DFT (r2SCAN) predicts that CeN6Pu2Sr3 (#12) has a net moment of 0.67 μB per atom.
DFT (r2SCAN) gives Fe2MnNi (#139) a net moment of 0.52 μB per atom.
r2SCAN+rVV10 predicts that NpSnBr5 (P21/m) has a net moment of 0.57 μB per atom.
r2SCAN+U gives CoMn7O48P12 (#1) a net moment of 0.00 μB per atom.
DFT (r2SCAN) gives FeMnZr2 (#123) a net moment of 0.85 μB per atom.
r2SCAN+U gives CdFe4La3O12 (#6) a net moment of 0.00 μB per atom.
DFT (r2SCAN) gives Ba2BiCu3O6 (#123) a net moment of 0.00 μB per atom.
DFT (r2SCAN) predicts that WMo3Fe8 (P3m1) has a net moment of 1.77 μB per atom.